Q: What does BEEF-vdW on rescaled rev-vdW-DF2 geometries give for interstitial hydrogen just below the rhodium (100) surface (the most weakly bound atom of an adsorbed layer of 15.5 H atoms/nm² (9 per cell), with the others left on the surface, most stable site 2.15 to 4.3 Å deep) (remark: the same calculation in rev-vdW-DF2 missed its lab check on pure metals)?
A: The energy relative to H on the surface is 0.46 eV.

Task: estimate the BEEF-vdW on rescaled rev-vdW-DF2 geometries result for H occupying a subsurface interstitial site under ferromagnetic Co(0001) (the most weakly bound atom of an adsorbed layer of 10.5 H atoms/nm² (5 per cell), with the others left on the surface, most stable site 2.15 to 4.3 Å deep) (remark: the same calculation in rev-vdW-DF2 missed its lab check on pure metals).
Answer: energy relative to H on the surface 0.58 eV